Compound, Case, Method, Remark, ²H quadrupole coupling constant C_Q [MHz], Quadrupolar asymmetry parameter ηQ
InGaZnO4 quenched into the amorphous state at 270 K ps⁻¹, "H atom (neighbours Zn at 1.69 Å (which has 3 O), In at 1.92 Å (5 O); nearest O at 2.84 and 2.90 Å) at an O vacancy holding one H (charge +1; as H on metal; the missing O was bonded to 1 In, 1 Ga and 2 Zn; nearest metals Zn at 1.6 Å, In at 2.2 Å, Zn at 2.6 Å, Ga at 3.1 Å and In at 3.4 Å)", HSE06 on r2SCAN geometries, "such values missed their lab check, which had only other elements; a learned potential made the glass; includes a lasting rearrangement of the glass", 0.060, 0.24